O24Ti9W2 in C2 by r²SCAN+rVV10 -> net magnetic moment 0.00 μB/atom
MoB2 in P63/mmc by r2SCAN meta-GGA -> net magnetic moment 0.00 μB/atom
Al19Cu6Se32 in Cm by r2SCAN meta-GGA (remark: the magnetic order is undecided) -> net magnetic moment 0.01 μB/atom
Hf5N12Ta3 in R-3 by r2SCAN meta-GGA -> net magnetic moment 0.00 μB/atom